Calculated properties

Within r2SCAN, CaBe (Pmma) is found to have an electronic density of states near the Fermi level (within about 0.4 eV) of 0.692 states/eV per atom.
Within r²SCAN+rVV10, trigonal PbSiTe3 (P-31m) is found to have an electronic density of states near the Fermi level (within about 0.4 eV) of 0.471 states/eV per atom and a maximum zone-centre phonon frequency ω_max of the modelled cell of 449.3 1/cm.
Within PBEsol, Sc4Al3Ga (Cm) is found to have an electronic density of states near the Fermi level (within about 0.4 eV) of 0.957 states/eV per atom and a maximum zone-centre phonon frequency ω_max of the modelled cell of 350.7 1/cm.
Within v2-sregTM, orthorhombic Ir5Fe (Cmmm) (uniaxial strain ε = -1.2% along [100]) is found to have an electronic density of states near the Fermi level (within about 0.4 eV) of 1.019 states/eV per atom and a maximum atom-resolved spin moment of 2.786 μB.
cubic Ga4Cr (Im-3m) was studied in r2SCAN (remark: doubtful), where its electronic density of states near the Fermi level (within about 0.4 eV) equals 0.173 states/eV per atom.
Within LDA, trigonal V3Zr3C2N4 (P3m1) is found to have an electronic density of states near the Fermi level (within about 0.4 eV) of 0.527 states/eV per atom.
Cd2N2SeS5 (P1) was studied in optB88-vdW, where its electronic density of states near the Fermi level (within about 0.4 eV) equals 0.180 states/eV per atom.
Within HISS, Y6Zn3AlGa2 (Immm) (+3.6% uniaxial strain along [001], other dimensions held) is found to have an electronic density of states near the Fermi level (within about 0.4 eV) of 0.465 states/eV per atom, an energy relative to the unstrained structure of 12.52 meV per atom and a uniaxial stress (tension positive) of 4.632 GPa.